DFT-r2SCAN run on rhombohedral In3Al2P2Sb3 in R3m, +1.5% biaxial strain parallel to (0001) finished: ε_zz (z normal to the (0001) plane) = -0.795 %
r²SCAN+D3(BJ) run on WSTe in R3m, -1.5% biaxial strain in the (0001) plane finished: ε_zz (z normal to the (0001) plane) = 0.876 %
DFT-r2SCAN run on trigonal In4P2AsSb in P3m1, -1% biaxial strain parallel to (0001) finished: ε_zz (z normal to the (0001) plane) = 0.545 %
DFT-r2SCAN run on rhombohedral Ti2W3 in R-3m, +3% biaxial strain parallel to (0001) finished: ε_zz (z normal to the (0001) plane) = -3.046 %
DFT-HSE06 run on InGa3P3As in R3m, -0.5% biaxial strain in the (0001) plane finished: ε_zz (z normal to the (0001) plane) = 0.229 %
DFT-r2SCAN run on trigonal In2AlP3 in P-3m1, -2% biaxial strain parallel to (0001) finished: ε_zz (z normal to the (0001) plane) = 1.756 %
DFT-HSE06 run on Cd3Hg2Zn3S8 in P3m1, -3% biaxial strain in the (0001) plane finished: ε_zz (z normal to the (0001) plane) = 2.282 %
r²SCAN+rVV10 run on 2H-tungsten diselenide in P63/mmc, +4.5% biaxial strain parallel to (0001) finished: ε_zz (z normal to the (0001) plane) = -1.936 %